[transition-state theory on ωB97M-V//r²SCAN+rVV10] amorphous Si₃N₄ surface with 4.3 NH₂ nm⁻² and 4.3 NH nm⁻², reaction NH2* + BuSH → SBu* + NH3 (BuSH = butanethiol), surface cell area 1.16 nm², p = 10 Pa (remark: not checked against measurements; its edge-sharing tetrahedra may be unusually reactive; one patch of a glass that a learned potential made; the slab has a lower form): Arrhenius activation energy for product desorption into the gas phase at 250 °C = 0.43 eV, log10 of the desorption rate constant of the gaseous product in s⁻¹ at 250 °C = 10.7
[transition-state theory on ωB97M-V//r²SCAN+rVV10] amorphous TiO2 with 4.1 OH per nm², reaction O-H* + MoO2Cl2 → O-MoO2Cl* + HCl, 1.46 nm² cell, gas at 10 Pa (remark: not checked against measurements; one patch of a glass that a learned potential made): Arrhenius activation energy for product desorption into the gas phase at 250 °C = 0.37 eV, log10 of the desorption rate constant of the gaseous product in s⁻¹ at 250 °C = 11.7
[transition-state theory on r²SCAN+rVV10] TiN(111) surface with a full O monolayer at bulk-continuation N sites, one in three O present as O-H, reaction O-H* + MoO2Cl2 → O-MoO2Cl* + HCl, surface cell area 0.93 nm², p = 10 Pa (remark: not checked against measurements): Arrhenius activation energy for product desorption into the gas phase at 250 °C = 0.42 eV, log10 of the attempt frequency for desorption of the volatile product in s⁻¹ at 250 °C = 15.1, log10 of the desorption rate constant of the gaseous product in s⁻¹ at 250 °C = 11.0
[transition-state theory on optB88-vdW//r²SCAN+rVV10] amorphous Al₂O₃ surface with an OH density of 7.2 nm⁻², reaction C4H11O3Si* + H* → C4H10 + H2O3Si* at a full inhibitor layer of butyltrihydroxysilane (bound by Si(nBu)(OH)3 + OH* → SiC4H11O3* + H2O; 3.6 per nm²), surface cell area 1.11 nm² (remark: r2SCAN+rVV10 missed its lab check on layers' densities and losses; one patch of a glass that a learned potential made; the slab has a lower form): Arrhenius activation energy for product desorption into the gas phase at 250 °C = 0.45 eV, log10 of the desorption rate constant of the gaseous product in s⁻¹ at 250 °C = 11.0
[transition-state theory on optB88-vdW//r²SCAN+rVV10] amorphous HfO₂ surface with an OH density of 6.7 nm⁻², reaction OH* + CF3COOH → O2CCF3* + H2O, surface cell area 1.19 nm², p = 10 Pa (remark: not checked against measurements; an upper limit; one patch of a glass that a learned potential made; with estimated vibrations): Arrhenius activation energy for product desorption into the gas phase at 250 °C = 0.60 eV, log10 of the desorption rate constant of the gaseous product in s⁻¹ at 250 °C = 10.0
[transition-state theory on HSE06-D3(BJ)//r²SCAN+rVV10] amorphous SiO₂ surface with an OH density of 4.1 nm⁻², reaction [C4H9O3P]H* + Hf(NMe2)4 → [C4H9O3P]Hf(NMe2)3* + HNMe2 (Hf(NMe2)4 = tetrakis(dimethylamido)hafnium) at a full inhibitor layer of butylphosphonic acid (bound by BuPO3H2 + OH* → PC4H10O3* + H2O; 3.4 per nm²), surface cell area 1.45 nm², p = 10 Pa (remark: not checked against measurements; a chelated product may be lower; one patch of a glass that a learned potential made; the slab has a lower form; with estimated vibrations): Arrhenius activation energy for product desorption into the gas phase at 250 °C = 0.41 eV, log10 of the desorption rate constant of the gaseous product in s⁻¹ at 250 °C = 12.9
[transition-state theory on optB88-vdW//r²SCAN+rVV10] hydroxylated monoclinic ZrO2(-111), with 4.5 bridging OH per nm², reaction C2H3O2* + H2 → AcOH + H* at a full inhibitor layer of acetic acid (bound by AcOH + OH* → C2H3O2* + H2O; 4.5 per nm²), 1.33 nm² cell, gas at 10 Pa (remark: r2SCAN+rVV10 missed its lab check on layers' densities and losses; with estimated vibrations): Arrhenius activation energy for product desorption into the gas phase at 250 °C = 1.36 eV, log10 of the desorption rate constant of the gaseous product in s⁻¹ at 250 °C = 4.6
[transition-state theory on HSE06-D3(BJ)//r²SCAN+rVV10] wurtzite CoO(0001) with 5.7 bridging OH per nm² (a model of cobalt's native oxide), reaction Ru(tmm)(CO)3 → C7H5O3Ru* + H* (by C-H scission, and then H2O leaves to the gas, taking the surface's OH with it; Ru(tmm)(CO)3 = tricarbonyl(trimethylenemethane)ruthenium), 1.40 nm² cell, gas at 10 Pa (remark: not checked against measurements; with estimated vibrations): Arrhenius activation energy for product desorption into the gas phase at 250 °C = 1.34 eV, log10 of the desorption rate constant of the gaseous product in s⁻¹ at 250 °C = 3.9
[transition-state theory on HSE06-D3(BJ)//r²SCAN+rVV10] a-WO₃ with 4.1 OH/nm² (W native oxide model), reaction O-H* + Hf(OtBu)4 → O-Hf(OtBu)3* + tBuOH (Hf(OtBu)4 = tetrakis(tert-butoxo)hafnium), surface cell area 1.46 nm², p = 10 Pa (remark: not checked against measurements; an upper limit; one patch of a glass that a learned potential made): Arrhenius activation energy for product desorption into the gas phase at 250 °C = 1.01 eV, log10 of the desorption rate constant of the gaseous product in s⁻¹ at 250 °C = 9.2
[transition-state theory on r²SCAN+rVV10] GaN(0001) surface terminated by OH on three quarters of the top Ga and by H₂O on the remaining quarter, reaction OH* + BuSH → SBu* + H2O (BuSH = butanethiol), surface cell area 1.05 nm², p = 10 Pa (remark: not checked against measurements; other bonds change too; the polar slab has an unscreened field; the slab has a lower form): Arrhenius activation energy for product desorption into the gas phase at 250 °C = 0.49 eV, log10 of the attempt frequency for desorption of the volatile product in s⁻¹ at 250 °C = 16.6, log10 of the desorption rate constant of the gaseous product in s⁻¹ at 250 °C = 11.9
[transition-state theory on HSE06-D3(BJ)//r²SCAN+rVV10] amorphous MoO₃ with an OH density of 4.1 nm⁻², as a model of native Mo oxide, reaction O-H* + Hf(NMe2)4 → O-Hf(NMe2)3* + HNMe2 (Hf(NMe2)4 = tetrakis(dimethylamido)hafnium) at a full inhibitor layer of ethanol (bound by EtOH + OH* → C2H5O* + H2O; 3.4 per nm²), less one molecule per cell,, surface cell area 1.46 nm², p = 10 Pa (remark: not checked against measurements; its electronic state is in doubt; may be too low, as electrons probably enter the slab's coarsely sampled conduction band; one patch of a glass that a learned potential made; with estimated vibrations): Arrhenius activation energy for product desorption into the gas phase at 250 °C = 0.91 eV, log10 of the desorption rate constant of the gaseous product in s⁻¹ at 250 °C = 10.0
[transition-state theory on optB88-vdW//r²SCAN+rVV10] Cu native-oxide surrogate, Cu₂O(100) with 5.6 bridging OH per square nanometer, reaction C4H12NOSi* + H* → C4H13NOSi at a full inhibitor layer of bis(dimethylamino)dimethylsilane (bound by SiMe2(NMe2)2 + H* → SiC4H12N* + C2H7N; 1.4 per nm²), surface cell area 1.43 nm² (remark: r2SCAN+rVV10 missed its lab check on layers' densities and losses; its electronic state is in doubt): Arrhenius activation energy for product desorption into the gas phase at 250 °C = 1.51 eV, log10 of the desorption rate constant of the gaseous product in s⁻¹ at 250 °C = 5.2
[transition-state theory on optB88-vdW//r²SCAN+rVV10] amorphous Ta₂O₅ surface with an OH density of 4.7 nm⁻², reaction C4H10O3P* + H2O → BuPO3H2 + OH* at a full inhibitor layer of butylphosphonic acid (bound by BuPO3H2 + OH* → PC4H10O3* + H2O; 4.7 per nm²), surface cell area 1.27 nm², p = 10 Pa (remark: r2SCAN+rVV10 missed its lab check on layers' densities and losses; one patch of a glass that a learned potential made; the reference surface relaxed to a lower form; the slab has a lower form): Arrhenius activation energy for product desorption into the gas phase at 250 °C = 1.76 eV, log10 of the desorption rate constant of the gaseous product in s⁻¹ at 250 °C = 5.1
[transition-state theory on rev-vdW-DF2//r²SCAN+rVV10] Si(100)-(2×1):H with one H per dimer atom, reaction Si-H* + MoO2Cl2 → Si-Cl* + MoHO2Cl at a full inhibitor layer of butylphosphonic acid (bound by BuPO3H2 + H* → PC4H10O3* + H2; 5.1 per nm²), less one molecule per cell,, surface cell area 1.18 nm², p = 10 Pa (remark: not checked against measurements; with estimated vibrations): Arrhenius activation energy for product desorption into the gas phase at 400 °C = 0.90 eV, log10 of the desorption rate constant of the gaseous product in s⁻¹ at 400 °C = 10.0
[transition-state theory on optB88-vdW//r²SCAN+rVV10] bare Cu(111), reaction [CH3S]* + Ru(tmm)(CO)3 → [CH3S]Ru(tmm)(CO)2* + CO (Ru(tmm)(CO)3 = tricarbonyl(trimethylenemethane)ruthenium) at a full inhibitor layer of methanethiol (bound by MeSH → CH3S* + ½ H2; 6.1 per nm²), less one molecule per cell,, 1.48 nm² cell, gas at 10 Pa (remark: not checked against measurements; the separated products may be too high; with estimated vibrations): Arrhenius activation energy for product desorption into the gas phase at 250 °C = 0.74 eV, log10 of the desorption rate constant of the gaseous product in s⁻¹ at 250 °C = 6.9
[transition-state theory on ωB97M-V//r²SCAN+rVV10] (0001) face of 4H-SiC with a single OH on every outermost silicon, reaction O-H* + MoO2Cl2 → O-MoO2Cl* + HCl, surface cell area 0.98 nm², p = 10 Pa (remark: not checked against measurements; on the hexagonally stacked one of this polytype's two terraces): Arrhenius activation energy for product desorption into the gas phase at 250 °C = 0.26 eV, log10 of the desorption rate constant of the gaseous product in s⁻¹ at 250 °C = 11.9